Calculated properties

Fe2GaB2 in Pmmn by r2SCAN meta-GGA => mass density 7.19 g/cm3, decomposition energy ΔEd (compound minus competing phases) 109 meV atom⁻¹, cohesive energy per atom 5.01 eV per atom, N(EF) 0.31 per eV per atom